DFT results

crystal & symmetry & theory & result \\
\hline
La2NiAu & Pmc21 & r²SCAN & DOS(E_F) (with SOC) 0.91 per eV per atom \\
Rb2CrF6 & Fm-3m & r2SCAN+U & convex hull distance ΔE_hull 8 meV/atom; ρ 3.66 g/cm³ \\